Calculated properties

compound & space group & system & functional & remark & substitution energy [eV] \\
\hline
Cd$_{5}$Hg$_{3}$Se$_{2}$Te$_{6}$ & Pmm2, #25 & antimony-on-tellurium substitution (SbTe) (site 2 of 4), 1 out of 12 & PBEsol & - & 1.29 \\
SrB4O7 & Pmn21 & F substituting for O (site 3 of 4), 1 in 28 & SevenNet-0 (machine-learned potential) & - & 0.97 \\
ScAuGa & P31m, #157 & nickel-on-gold substitution (NiAu) (next to 6 Ga and 3 Sc), 1 out of 9 & OFR2 & doubtful: it includes the strain energy of another functional's geometry & -0.03 \\
Sc$_{2}$InAl$_{3}$N$_{6}$ & Pmm2, #25 & zinc-on-aluminum substitution (ZnAl) (site 3 of 3), 1 out of 12 & r2SCAN+rVV10 & doubtful: it includes the strain energy of another functional's geometry & 4.13 \\